When acac loss from adsorbed SiH₃OC(CH₃)(CHC(CH₃)(O)), giving acac* + SiH₃*, on Ni/Si-terminated NiSi(111) (acac: acetylacetonate) is calculated with RPBE//rev-vdW-DF2, the E_TS relative to the gas-phase reactant is 0.09 eV. We ran RPBE//rev-vdW-DF2 on the reaction SiBrCl3* → SiBrCl2* + Cl* on Si-terminated TaSi2(10-12) and found that its E_TS relative to the gas-phase reactant is 0.98 eV. When the reaction Cu(iPr-amd)* → Cu* + iPr-amd* on Al-terminated θ-CuAl2(001) precovered with 21.9 Cu per nm² (1.83 nm² cell, iPr-amd: N,N'-diisopropylacetamidinate) is calculated with optB88-vdW//rev-vdW-DF2 (remark: the same calculation in rev-vdW-DF2 missed its lab check on clean surfaces' barriers; the saddle has no imaginary mode on a rigid slab; the surface itself rearranges; counts from the reactant's rearranged layer; the layer is metastable), the E_TS relative to the gas-phase reactant is -4.36 eV and the ΔE_TS relative to the clean surface (gas-phase reference for both) is -0.50 eV. When the dissociation of adsorbed CH₃OH into adsorbed CH₃O and H on Mo(110) with 1.7 preadsorbed ethylbenzene molecules per nm² (1.75 nm² cell, PhEt: ethylbenzene) is calculated with rev-vdW-DF2 (remark: this method missed its lab check on clean surfaces' barriers; the search may have missed a lower arrangement of the layer; any barrier to entering the layer is left out), the E_TS relative to the gas-phase reactant is -0.47 eV.